Computed values

Formula & Theory & Remark & log10 k_f(200 °C) in s⁻¹ & log10 k_f(300 °C) in s⁻¹ & log10 k_f(400 °C) in s⁻¹ & log10 k_b (s⁻¹ per site, unit coverages) at 300 °C \\
\hline
*CH2C(O)O → *CHC(O)O + *H over Rh(100) & harmonic transition-state theory on r2SCAN+rVV10//rev-vdW-DF2 & the same calculation in rev-vdW-DF2 missed its lab check on barriers & 5.9 & 7.3 & 8.2 & 7.3 \\